o-Hf$_{0.5}$Zr$_{0.5}$O$_{2}$(100)/a-SiO$_{2}$ heterostructure, Hf atom (bonded to 6 O at 1.93 to 2.52 Å; 2.4 Å from the defect's centre; 1.4 Å into the orthorhombic Hf0.5Zr0.5O2 from the interface) at an O vacancy (charge +2; 0.4 Å into the orthorhombic Hf0.5Zr0.5O2 from the interface) in a stack by PBEsol ΔSCF on HSE06 geometries (remark: atoms' shifts narrowly missed their lab check; one small model of the interface; the alloy is an ordered stand-in; the frozen core made Hf's shifts 21% too large in test molecules) => final-state (screening) part of the Hf 4f shift (relative to the same atom without the defect) -0.03 eV